{"formula": "a-InGaZnO (In:Ga:Zn = 4:2:3)", "case": "O atom (bonded to 4 In; 3.86 Å from the defect) at interstitial H (charge -1; as a hydroxyl; nearest metals Zn at 2.5 Å, In at 2.5 Å, In at 2.5 Å, In at 2.7 Å and Zn at 2.9 Å)", "xc": "r²SCAN", "remark": "not checked against measurements; a learned potential made the glass; it may ionize in a larger cell; metals trap two of the electrons, and in HSE06 such forms are almost never as stable as charge +1; without the cell's charged background, about 0.2 eV higher per unit of positive charge; with the core hole its sign may differ", "initial-state O 1s binding-energy shift (relative to its element's mean in the defect-free film) [eV]": -0.07, "initial-state O 1s binding-energy shift (relative to the same atom without the defect) [eV]": 0.04}
{"formula": "gas-phase dissociative ionization e⁻ + InEt2Cl → InEt2 + Cl⁺ + 2 e⁻", "xc": "B2GP-PLYP-D3(BJ)//ωB97X-D3(BJ)", "remark": "not checked against measurements", "thermochemical threshold energy at 0 K [eV]": 17.20}
{"formula": "β-Si3N4", "sg": "P63/m", "case": "Fe on Si's site", "xc": "r²SCAN", "remark": "this charge state isn't settled", "distance from the Fe atom to its nearest neighbour, N (charge +1) [Å]": 1.74, "displacement of the Fe atom from the lattice site (charge +1) [Å]": 0.04}
{"formula": "Pca2_1 ZrO2 (001) slab in vacuum (6 cation layers)", "case": "polar axis c, with 2 NH3 taken up on each face per 27 Å² cell, faces named by its polarization as cut", "xc": "HSE06 on r²SCAN+rVV10 geometries", "remark": "not checked against measurements; the film left that phase as it relaxed, and what it became depends on the search; rough, as the bare film leaves this phase", "energy change from the bare film (per NH3 taken up, negative if favorable) [eV]": -0.700}
{"formula": "+2 charged peroxide defect (self-trapped holes) in melt-quenched amorphous InGaZnO4 (3 K/ps)", "xc": "DD-PBE0", "remark": "a learned potential made the glass; not checked against measurements, and a related check on crystals missed", "standard deviation over sites at the top of the valence band of the transition level (+2/0) [eV]": 0.16, "standard deviation over sites at the top of the valence band of the transition level above valence band (+2/0) [eV]": 0.13}
{"formula": "polar Pca2₁ phase of HfO2 with 3.12 cat.% Y and 3.12 cat.% Ta", "case": "stress-free, one quasi-random Hf30YTaO64 cell", "xc": "r²SCAN", "remark": "not checked against measurements", "lattice constant a [Å]": 5.253, "lattice constant b [Å]": 5.036, "lattice constant c [Å]": 5.066}
{"formula": "rs-GaN doped with 18.8 cat.% Zn and compensated by V_N on 6.25% of the N sites", "case": "stress-free, one quasi-random Ga39Zn9N45 cell", "xc": "r²SCAN+rVV10", "remark": "this method missed its lab check", "energy relative to the wurtzite phase [meV per formula unit]": 638.3}
{"formula": "Gd–Ce co-doped polar o-phase ZrO2 (Pca2_1) with Gd on 6.25% and Ce on 3.12% of cation sites, compensated by vacancies on 1.56% of O sites", "case": "stress-free, one quasi-random Zr29Gd2CeO63 cell, uniform polarization reversal through the tetragonal structure", "xc": "r²SCAN+rVV10", "remark": "not checked against measurements", "switching barrier [meV per formula unit]": 31.7, "energy of the reversed state relative to the start, with the dopants left in place [meV per formula unit]": 26.1, "spontaneous polarization (half the charge switched along c) [μC/cm²]": 44.1}
{"formula": "InMe3 adsorbed on 4H-SiC(0001), with one H on each top Si atom", "case": "coverage 1.02 per nm², intact", "xc": "r²SCAN+rVV10", "remark": "not checked against measurements", "adsorption energy (negative if bound) [eV]": -0.41}
{"formula": "a Ga dangling bond (backed by three N) near the interface of Si3N4 on the polar faces of Al0.25Ga0.75N", "case": "0.6 Å into the Al0.25Ga0.75N from interface 1, the metal face, (0001), of Al0.25Ga0.75N against Si3N4, total charge 0, reaction: Ga• + H2O → Ga-OH + H", "xc": "LC-ωPBE + transition-state theory with a kT/h prefactor", "remark": "one path at one site in one model; the bonds that change differ from those named; a higher saddle may be missing; the products have a lower arrangement; not checked against measurements", "log10 of the zero-point-corrected reverse rate per second (at 125 °C)": 3.3, "log10 of the zero-point-corrected reverse rate per second (at 400 °C)": 7.5}
{"formula": "wurtzite ZnO:Al with 8.33% cation-site substitution and 4.17% of cation sites vacant for charge compensation", "case": "stress-free, one quasi-random Zn42Al4O48 cell", "xc": "GGA-PBEsol", "remark": "not checked against measurements", "lattice constant a [Å]": 3.219, "lattice constant c [Å]": 5.171}
{"formula": "GaP", "case": "phosphorus–gallium divacancy (VP–VGa), charge -3, spin 1/2, about Cs symmetry, nucleus: P with 4 Ga at 2.34 to 2.42 Å, 5.77 Å from the atom with the most spin, mean of 2 alike", "xc": "r²SCAN on HSE06 geometries", "remark": "the isotropic part lacks core polarization", "isotropic ³¹P hyperfine coupling a [MHz]": 132, "axial ³¹P hyperfine coupling b (A∥ = a + 2b) [MHz]": 10.3}
{"formula": "gas-phase dissociative electron attachment e⁻ + SiF3(SMe) → SiF2(SMe) + F⁻", "xc": "CCSD(T)//ωB97X-D3(BJ)", "remark": "not checked against measurements", "thermochemical threshold energy at 0 K [eV]": 3.58}
{"formula": "1T-HfSe2 monolayer, free-standing, with adjacent upper-face and lower-face Se vacancies at minimum separation and one Sb atom", "xc": "rev-vdW-DF2 on r²SCAN+rVV10 geometries", "remark": "the same calculation in r2SCAN+rVV10 missed its lab check; may not be converged; the empty opening is metastable", "binding energy (at its deepest site, against the free atom, positive if bound) [eV]": 4.26, "energy relative to the free atom (at the transition state for passing through) [eV]": -2.87, "energy relative to an adatom on the pristine sheet (at its deepest site) [eV]": -3.47, "energy relative to an adatom on the pristine sheet (at the transition state for passing through) [eV]": -2.08}
{"formula": "aqueous [Cr(C2H7NO)(H2O)5]³⁺", "case": "octahedral, quartet, ligand bound by 1 alcohol O, protonated at amine N; ligand, in any protonation state: ethanolamine", "xc": "ωB97M-V/SMD//B3LYP-D4 with no outer waters", "HOMO energy [eV]": -9.926, "LUMO energy (may be a diffuse state) [eV]": 0.053, "continuum solvation energy [kJ/mol]": -1766.7, "dipole moment (about the center of mass) [D]": 7.52}
{"formula": "gas-phase reaction WCl5Br → WCl5 + Br", "xc": "PBE0-D3(BJ)", "remark": "spin-orbit coupling is treated only roughly", "bond dissociation enthalpy at 298 K [kJ/mol]": 148.1, "reaction entropy at 298 K and 1 bar [J/(mol K)]": 143}